DFT results

According to rev-vdW-DF2, LuOCl in #129 has an average volume per atom of 16.0 Å³/atom.